Calculated properties

Crystal, System, Method, Remark, ¹⁷O quadrupolar coupling constant C_Q [MHz], η_Q
amorphous-phase InGaZnO4, "O atom (bonded to 1 Ga and 2 Zn; 3.66 Å from the defect) at interstitial H (charge -1; as a hydroxyl; nearest metals Ga at 2.2 Å, Zn at 2.3 Å, Ga at 2.7 Å, Ga at 2.7 Å and In at 3.0 Å)", r²SCAN, "such values missed their lab check; a learned potential made the glass; metals trap two of the electrons, and in HSE06 such forms are almost never as stable as charge +1", -3.24, 0.72